First-principles data

According to r2SCAN+rVV10, Cd2InTlF4Cl2 (I4mm) has a ΔHf of -1.9 eV/atom.
According to HSE06, W2Rh (Fd-3m) has a ΔHf of 0.4 eV/atom.
According to HSE06, CaNb2Ru3 (P4/mmm) (remark: doubtful: it includes the strain energy of another functional's geometry) has a ΔHf of -0.3 eV/atom.
According to MACE-MPA-0 (machine-learned potential), Bi2O2S (P-3m1) has a ΔHf of -1.1 eV/atom.